Computed values

α-cristobalite SiO2(101) with 4.9 single silanols per nm², O atom (in C6H20Hf2N3O3; bonded to H and Hf; accepting an H bond from O) of the adsorbed product of the step Hf-O-H* + Hf(NMe2)4 → Hf-O-Hf(NMe2)3* + HNMe2 (earlier: HfCl4 binds at O-H and loses Cl as HCl, then H2O replaces the grafted group's Cl with OH, releasing HCl (three times)), coverage 0.61 per nm² | r²SCAN+rVV10 (remark: the product may have lower forms) | bond length O-H 0.96 Å | bond length O-Hf 1.98 Å | hydrogen-bond length from H to its acceptor (accepted from O) 1.79 Å | height above the adsorbate-free surface's top heavy atom 1.6 Å